DFT results

| Crystal | Symmetry | System | Functional | Remark | Result | measured |
|---|---|---|---|---|---|---|
| BaF₄ | P2₁/m | - | DFT-r2SCAN | - | static k value 17.4 | - |
| Y2BeO4 | Pnma | at 300 K | DFT-r2SCAN | - | κL 4.0 W/m·K; lattice thermal conductivity κ_pure of isotopically pure material 4.1 W/m·K; phonon thermal conductivity κph in grains of size 100 nm 3.0 W/m·K; thermal diffusivity α (lattice only) 1.7 mm²/s; constant-volume heat capacity 2.33 MJ/(m³ K); anharmonic phonon line width in % of frequency (heat-capacity-weighted average) 4.1 | - |
| KSCN | Pbcm | electrons | r2SCAN+SOC | - | (S²σ/τ)_max at T = 300 K 13 ×10¹⁰ W/(m K² s); (S²σ/τ)_max at T = 600 K 32 ×10¹⁰ W/(m K² s); (S²σ/τ)_max at T = 900 K 43 ×10¹⁰ W/(m K² s) | - |
| TlH2PO4 | P21/c | electrons | HSE06+SOC | - | (S²σ/τ)_max at T = 300 K 8.9 ×10¹⁰ W/(m K² s); (S²σ/τ)_max at T = 600 K 18 ×10¹⁰ W/(m K² s); (S²σ/τ)_max at T = 900 K 27 ×10¹⁰ W/(m K² s) | - |
| BCdLiO₃ | P-1 | 600 K | DFT-r2SCAN | - | median mean free path (MFP) of heat-conducting phonons 31 nm; median group speed of heat-conducting phonon modes 2.7 km/s; thermal-conductivity-weighted median phonon lifetime 10 ps | - |
| Na2Mg(SO3)2·2H2O | P-1 | electrons | r2SCAN+SOC | - | S at carrier concentration 1e+18 cm⁻³ and T = 900 K -720 uV/K; S at carrier concentration 1e+19 cm⁻³ and T = 900 K -522 uV/K; S at carrier concentration 1e+20 cm⁻³ and T = 900 K -327 uV/K; S at carrier concentration 1e+21 cm⁻³ and T = 900 K -149 uV/K | - |
| HoAsO4 | I41/amd | at 300 K | DFT-r2SCAN | - | phonon frequency below which 50% of the heat is carried for a grain size of 100 nm 82 cm^-1; phonon frequency below which 90% of the heat is carried for a grain size of 100 nm 200 cm^-1 | - |
| AsKSn | P6₃mc | electron carriers | HSE06+SOC | - | S at carrier concentration 1e+18 cm⁻³ and T = 600 K -384 uV/K; S at carrier concentration 1e+19 cm⁻³ and T = 600 K -236 uV/K; S at carrier concentration 1e+20 cm⁻³ and T = 600 K -173 uV/K; S at carrier concentration 1e+21 cm⁻³ and T = 600 K -73 uV/K | - |
| chalcopyrite AgAlSe₂ | - | - | DFT-r2SCAN | - | linear strain along a (%) per 1% increase in volume 0.29; relative change in cell parameter c (%) for a relative volume change of 1% 0.43 | - |
| MnO₃W | R-3 | - | r2SCAN+U | without LO-TO splitting | highest phonon wavenumber at q = 0 (without LO–TO splitting) 677 cm^-1 | - |
| B₆BaNi₁₂ | R-3m | - | DFT-r2SCAN | - | vib. free energy (50 K) 56 meV per atom; vib. free energy (100 K) 54 meV per atom; vib. free energy (200 K) 44 meV per atom; vib. free energy (298 K) 25 meV per atom; vib. free energy (600 K) -70 meV per atom; vib. free energy (1000 K) -254 meV per atom | - |
| Ba₃ClGaS₄ | Pnma | 300 K | r2SCAN+rVV10 | - | median mean free path (MFP) of heat-conducting phonons 19 nm; median group speed of heat-conducting phonon modes 2.0 km/s; thermal-conductivity-weighted median phonon lifetime 7.9 ps | - |
| Y4Zr3O12 | P-1 | - | DFT-r2SCAN | - | cell volume per atom 13.3 Å3/atom | - |
| AsBaFZn | P4/nmm | - | DFT-r2SCAN | - | vibrational frequency with the highest IR intensity 142 cm^-1; integrated IR intensity (strongest peak) 518 km/mol; sum of IR intensities 1289 km/mol; highest polar LO phonon frequency 353 cm^-1 | - |
| In₂O₅V | Pna2₁ | 600 K | r2SCAN+U | - | frequency ω at which the normalized cumulative κL reaches 50% 60 cm^-1; frequency ω at which the normalized cumulative κL reaches 90% 223 cm^-1 | - |
| CaO₄S | P6₄22 | - | DFT-r2SCAN | - | position of the strongest Raman peak 1020 cm^-1; strongest Raman peak area as % of total spectral area 49; scattering efficiency of the most intense Raman band 68 ×10⁻⁹ per cm per sr; sum of the scattering efficiencies of all Raman lines 140 ×10⁻⁹ per cm per sr; orientationally averaged clamped-ion permittivity 2.34 | CaO4S (anhydrite, Cmcm): electronic permittivity 2.5 (polycrystal, at optical frequencies) |